DFT results

Formula & Symmetry & System & Functional & Remark & Result \\
\hline
Au$_{3}$Zn (R2) & - & r2SCAN-optimized geometry, lattice parameters a > b > c & r2SCAN+SOC + Boltzmann transport with a constant mean free path & the same calculation in r2SCAN missed its lab check & apparent carrier density from the size of the mean Hall coefficient at 295 K 1.35 ×10²² cm⁻³; Hall mobility at 295 K per nm of mean free path 2.28 cm²/(V s) \\
gaseous MoOI2⁻ & - & doublet, anion of: diiodooxomolybdenum & ωB97X-D3(BJ) & - & harmonic wavenumber (mode 1 of 6 in ascending order) 50 cm-1; harmonic wavenumber (mode 2 of 6 in ascending order) 106 cm-1; harmonic wavenumber (mode 3 of 6 in ascending order) 156 cm-1; harmonic wavenumber (mode 4 of 6 in ascending order) 175 cm-1; harmonic wavenumber (mode 5 of 6 in ascending order) 277 cm-1; harmonic wavenumber (mode 6 of 6 in ascending order) 1076 cm-1 \\
gaseous ZnEt(SMe2) & - & name: (dimethyl sulfide)(ethyl)zinc & ωB97M-V//ωB97X-D3(BJ) & not checked against measurements & adiabatic ionization energy 4.95 eV \\
t-ZrO$_{2}$:Zn (P42/nmc) with 3.12% Zn on the cation sublattice and 1.56% charge-compensating V_O on the O sublattice & - & coherent with the (001) plane of the polar phase at 0% biaxial strain, in its own most stable orientation, one SQS supercell (Zr$_{31}$ZnO$_{63}$) & DFT (LDA) & not checked against measurements & mean optical permittivity 5.49 \\
molybdenum in place of an tungsten atom in amorphous W$_{36}$Si$_{14}$N$_{50}$ & - & mean of the per-site values & DFT (r2SCAN) & a learned potential made the glass & Bader charge of Mo 1.04 e; Bader volume of Mo 14.2 Å³; magnetic moment of Mo 0.1 μB; distance from Mo to its nearest atom 2.04 Å \\
rhodium in place of an palladium atom in amorphous Pd$_{80}$Si$_{20}$ & - & mean of the per-site values & RPBE on r2SCAN geometries & not checked against measurements; a learned potential made the glass; some hops don't start from their lowest state; some hops differ from the host atom's; only 2 sites gave a value; sites were chosen for an easy hop of the host's atom & binding energy to a neighbouring Pd vacancy (positive if they attract) -0.10 eV \\
gaseous TeO3 & - & name: tellurium trioxide & ωB97X-D3(BJ) & - & Te-O distance (center to ligand) 1.766 Å; O-Te-O angle 120 degrees \\
single C-for-Ta substitution 0.8 Å under the terminating Si plane of TaSi$_{2}$(10-12) & - & C does not stay on-site when relaxed & r2SCAN+rVV10 on rescaled rev-vdW-DF2 geometries & the same calculation in rev-vdW-DF2 missed its lab check on pure metals; metastable, as a structure with a displaced host atom lies over 1 eV lower & substitution energy (C taken from gaseous CH4 minus 2 H2, Ta returned to solid Ta) 5.40 eV \\
diamond cubic Si & Fd-3m & Se on Si's site next to interstitial H, charge 0, C3v symmetry, local vibrational mode: the 2nd highest of 2, a bend or wag of H across its bond to Si, 2-fold degenerate & DFT (r2SCAN) & - & share of the mode's kinetic energy (on the defect's H) 0.98 \\
Mn substituting for Al at the (211) twin boundary in θ-CuAl2 & - & 2.71 solutes per nm² of boundary & LDA + Landauer transport & the same calculation in r2SCAN missed its lab check on pure metals' clean boundaries; may include another fault beside the boundary; what a magnetic solute adds depends strongly on the functional; may not be converged & specific resistance added to the clean boundary's 0.247 fΩ m²; specific resistance 1.10 fΩ m²; mean electron reflection probability 52.3 %; Landauer conductance per area 0.4772 ×10¹⁵ S/m² \\
bare m-WO$_{3}$(001) surface & - & ordered monolayer of the carboxylic acid C3H6O2 (R-COOH → RCOO* + H*, R = ethyl, H* on a surface anion), areal density 3.69 nm⁻², 2-molecule supercell & r2SCAN+rVV10 on rev-vdW-DF2 geometries & this kind of calculation missed its lab check; such changes were mostly too negative; protons moved, so the layer isn't quite the equation's product & change in work function on coating (the step in the vacuum level, with no band bending) -2.07 eV \\
cleavage of hydrogen from surface-bound C$_{2}$H$_{6}$, with C$_{2}$H$_{5}$ and H both staying adsorbed, on tetragonal MoSi$_{2}$(112) terminated by silicon & - & - & r2SCAN+rVV10//rev-vdW-DF2 & not checked against measurements & reaction energy (each species adsorbed separately) -0.94 eV \\
glassy Al$_{2}$O$_{3}$ & - & reaction Al-O + H2O → Al-OH + H-O of one molecule with one Al-O bond, single typical site: bond length 1.79 Å, Al under attack with 4 O neighbors, departing O with 3 Al neighbors and angles to the bond of 125° and 134° & r2SCAN on r2SCAN+rVV10 geometries & barely checked against measurements; a learned potential made the glass; other bonds change too; probably about 0.2 eV too low, to judge by coupled cluster on molecules; the search is unsure in glasses with a metal; the attacked bond doesn't fully break & transition-state energy (relative to the free gas and the empty glass) 2.39 eV \\
baddeleyite-type hafnia & - & ruthenium dopant on a hafnium site, charge +1, spin 3/2, about C1 symmetry, nucleus: O with 1 Ru at 1.87 Å and 2 Hf at 2.13 to 2.20 Å, 1.87 Å from the atom with the most spin & hybrid DFT (HSE06) & - & principal ¹⁷O hyperfine value (smallest in size) 7.48 MHz; principal ¹⁷O hyperfine value (middle in size) -9.46 MHz; principal ¹⁷O hyperfine value (largest in size) -16.2 MHz; core-polarization part of the isotropic ¹⁷O hyperfine coupling 9.16 MHz \\
wurtzite zinc oxide & #186 & vacant O lattice site, +2 charge state, 1 × 10²⁰ defects per cm³, excluding scattering by free carriers, isotropic average & HSE06 (partly with r2SCAN force constants) + T-matrix and Boltzmann transport & the same calculation in r2SCAN missed its lab check on dopants that give free carriers; the defect's scattering is probably a little low; a lower structure may have been missed; this charge state may not be the stable one & lattice thermal conductivity at 200 K 44.9 W/(m K); lattice thermal conductivity at 400 K 23.9 W/(m K); lattice thermal conductivity at 600 K 16.1 W/(m K) \\
Ti(NH$_{3}$)F$_{4}$(a) → Ti(NH$_{2}$)F$_{4}$(a) + H(a) on TiN(100)-N/Ti & - & - & harmonic transition-state theory on r2SCAN+rVV10//rev-vdW-DF2 & the same calculation in rev-vdW-DF2 missed its lab check on barriers & log10 of the forward rate constant in s⁻¹ (200 °C) -2.7; log10 of the forward rate constant in s⁻¹ (300 °C) -0.2; log10 of the forward rate constant in s⁻¹ (400 °C) 1.5; log10 of the backward rate constant in s⁻¹ (300 °C, per site at unit coverages) 1.9 \\
single Ag adatom on a pseudomorphic Ag monolayer on Mo(110) & - & - & DFT-PBEsol & not checked against measurements; the clean slab's structure differs between functionals; the added element's arrangement is assumed & hopping diffusion barrier in the easiest direction 0.236 eV \\
splitting of Ir(NH$_{2}$)$_{3}$⁺ in vacuum into neutral Ir(NH$_{2}$)$_{2}$ and the NH$_{2}$ cation & - & - & ωB97M-V//ωB97X-D3(BJ) & not checked against measurements; includes a large, rough spin-orbit shift & dissociation energy at 0 K 6.77 eV \\
gallium nitride & #186 & N-site P at the (11-20) prism-plane stacking fault, fault vector 1/2[1-101], defect charge q = 0 & PBEsol on r2SCAN geometries & not checked against measurements & segregation energy (on the site nearest the fault plane, negative if bound) -0.231 eV \\
ClF$_{3}$* on hexagonal La$_{2}$O$_{3}$(0001) hydroxylated to 10.0 OH per nm² & - & coverage 0.83 per nm², reacted: split into F2Cl (on La) and F (on La), 1 Cl-F bond opened & rev-vdW-DF2//r2SCAN+rVV10 & not checked against measurements; one of several forms of this termination; the surface is metastable, as it has a lower form; other products may be lower & reactive adsorption energy from the gas (negative if exothermic) -4.59 eV \\
Nb(110) with a terrace F coverage of 0.8 nm⁻² & - & etch step *NbOF2 + *F → NbOF3(g) (the Nb is an adatom, and takes F from the terrace), surface area of 1.23 nm² per cell & rev-vdW-DF2//r2SCAN+rVV10 & not checked against measurements; its electronic state is in doubt & reaction energy (to the separated products) 3.21 eV; reaction energy (to the adsorbed products, before desorption) 0.47 eV; desorption energy of the gaseous product 2.74 eV; reaction energy (to the adsorbed product in its lowest form found) 0.19 eV \\
a-InGaZnO (In:Ga:Zn = 1:1:4) & - & O atom (bonded to 1 In, 1 Ga and 1 Zn; 1.61 Å from the defect) at interstitial H (charge -1; as a hydroxyl; nearest metals Ga at 2.5 Å, In at 2.5 Å, In at 2.6 Å, In at 2.7 Å and Zn at 2.8 Å) & LAK on r2SCAN geometries & such values missed their lab check; a learned potential made the glass; it may ionize in a larger cell; metals trap two of the electrons, and in HSE06 such forms are almost never as stable as charge +1; includes a lasting rearrangement of the glass & quadrupole coupling C_Q of ¹⁷O 2.35 MHz \\
interstitial H near SiO$_{2}$ on Si-strained Si$_{0.75}$Ge$_{0.25}$(001) & - & d = 1.9 Å from interface 2 into a-SiO$_{2}$, bonding: 1 O (q = +1), 1 Si (q = -1) & hybrid DFT (HSE06) & one site in one model; its depth differs with its charge & net spin moment (charge state -1) 0.00 μB; length of the H atom's shortest bond, to Si (charge state -1) 1.526 Å; intrinsic atomic orbital (IAO) charge of the H atom (charge state -1) -0.26 e \\
low-density amorphous InGaZnO$_{4}$ (5.53 g/cm³) & - & Zn atom (bonded to 4 O; 3.24 Å from the defect) at an O vacancy holding one H (charge -1; as H on metal; the missing O was bonded to 3 In and 1 Ga; nearest metals Zn at 1.4 Å, In at 1.8 Å, In at 2.3 Å, Ga at 3.0 Å and Ga at 3.5 Å) & DFT (r2SCAN) & not checked against measurements; a learned potential made the glass; metals trap two of the electrons, and in HSE06 such forms are almost never as stable as charge +1; includes a lasting rearrangement of the glass; without the cell's charged background, about 0.2 eV higher per unit of positive charge; with the core hole its sign may differ & initial-state Zn 1s binding-energy shift (relative to its element's mean in the defect-free film) -0.26 eV; initial-state Zn 1s binding-energy shift (relative to the same atom without the defect) -0.21 eV \\